Calculated properties

With DFT-r2SCAN, we obtain for CsRb<sub>2</sub>LaF<sub>6</sub> (No. 12) an energy above the convex hull of 61 meV per atom, an atomisation energy per atom of 4.63 eV/atom and a ρ of 3.81 g cm⁻³. When LiFePO4 (Pnma) is measured, the density is 3.6 g/cm³ (triphylite). Calculations on olivine lithium iron phosphate with r2SCAN+U yield an energy above the convex hull of 65 meV per atom and a ρ of 3.52 g cm⁻³. With r2SCAN+rVV10, we obtain for Sr<sub>4</sub>HfP<sub>4</sub> (No. 218) an energy above the convex hull of 0.0 meV per atom, an atomisation energy per atom of 4.52 eV/atom, a ρ of 4.19 g cm⁻³ and a formation energy with SOC of -1.334 eV/atom. Calculations on K2Ca2IrO6 (C2/m) with DFT-r2SCAN yield an energy above the convex hull of 7 meV per atom, an atomisation energy per atom of 4.72 eV/atom, a ρ of 4.24 g cm⁻³ and a formation energy with SOC of -2.000 eV/atom.